Simulation summary

| Formula | Space group | Method | Result |
|---|---|---|---|
| Ti$_{3}$Ru$_{3}$AsP$_{2}$ | Cm | r2SCAN+rVV10 | calculated density 7.76 g/cm³; E$_{hull}$ (compound itself excluded from the hull) -5 meV atom⁻¹; atomization energy per atom 6.03 eV per atom; density of states at the Fermi level 0.49 per eV per atom |
| Tl$_{2}$Ga$_{4}$Te$_{9}$ | P4/m | r²SCAN | calculated density 6.25 g/cm³; E$_{hull}$ (compound itself excluded from the hull) 25 meV atom⁻¹; atomization energy per atom 2.75 eV per atom |